{"formula": "pair of bare Cu(111) and, as its reference, amorphous SiO2 with 4.1 OH/nm²", "case": "initial uptake of tetraisopropoxohafnium after the inhibitor bis(dimethylamino)dimethylsilane (100 Pa; a layer with a one-molecule gap in each cell wherever it stays), P_prec = 10 Pa", "xc": "transition-state theory on r²SCAN+rVV10 (no better than guessing on published processes)", "remark": "this method missed its lab check on sticking probabilities; first steps on ideal surfaces, not a film's selectivity; one patch of a glass that a learned potential made; the slab has a lower form; this approach missed its lab check on selectivity; uptake on Cu(111) may be too high; uptake on SiO2 may be too high", "log10 of the uptake rate on Cu(111) over that on SiO2 (150 °C)": 0.0, "log10 of the uptake rate on Cu(111) over that on SiO2 (250 °C)": 0.1, "log10 of the uptake rate on Cu(111) over that on SiO2 (350 °C)": 0.7}